| Compound | Space group | System | Method | Formation energy [eV per atom] | experiment |
|---|---|---|---|---|---|
| B2 CdGd | - | - | r2SCAN | -0.36 | - |
| NaSnP | P63mc | - | optB86b-vdW | -0.34 | - |
| MgBeSi2N4 | Pc | - | r2SCAN | -1.31 | - |
| KLiF2 | C2/c | - | HSE06 | -2.88 | - |
| rhombohedral lithium lutetium telluride (LiLuTe2) | R-3m | - | r²SCAN+rVV10 | -1.45 | - |
| hexagonal strontium manganese sulfide (Sr3MnS5) | P6_3/m | - | r2SCAN | -1.79 | - |
| monoclinic SbCH3Cl2 | P2_1/m | - | r²SCAN+rVV10 | -0.49 | - |
| titania(B) | C2/m | - | r²SCANh | -3.29 | TiO2 (phase not stated): formation enthalpy = -939.7 kJ/mol (298.15 K) |
| monoclinic calcium manganese tin oxide (Ca4Mn3SnO12) | P2_1/m | - | r²SCAN+U | -2.53 | - |
| elpasolite BiNaCs2F6 | - | - | r2SCAN | -2.86 | - |
| rhombohedral sodium lithium manganese hydride (NaLi3MnH6) | R-3m | - | r2SCAN | -0.30 | - |
| spinel MgY2S4 | Fd-3m | - | r2SCAN | -2.19 | - |
| tetragonal ZnB2S4 | I-4 | - | r2SCAN | -0.60 | - |
| rhombohedral strontium tantalum oxide (Sr3Ta2O8) | R-3m | - | HSE06 | -3.03 | - |
| rhombohedral scandium tantalum nitride (Sc5Ta4N7) | R-3m | no spin | r2SCAN | -1.74 | - |
| Li3Ni2RuO6 | C2/m | - | HSE06 | -1.61 | - |
| RhSn4 | P21/m | - | r2SCAN | -0.16 | - |
| rhombohedral AgCmO2 | R-3m | - | r2SCAN | -2.23 | - |
| monoclinic sodium calcium vanadium fluoride (NaCaVF5) | Cc | - | r²SCAN+U | -3.42 | - |
| tetragonal platinum diiodide | P4_2/m | - | r²SCAN+rVV10 | -0.10 | PtI2 (phase not stated): formation enthalpy = -17.15 kJ/mol (298 K) |
| hexagonal zinc iron oxide (Zn2Fe2O5) | P6_3/mmc | - | r²SCAN+U | -1.57 | - |
| orthorhombic calcium cadmium manganese oxide (CaCdMn2O6) | Pmn2_1 | - | r2SCAN | -2.15 | - |
| orthorhombic potassium nickel fluoride (K2Ni3F9) | Cmmm | - | r²SCAN+U | -2.43 | - |
| tetragonal BeZnGe2N4 | P-4m2 | - | r²SCANh | -0.53 | - |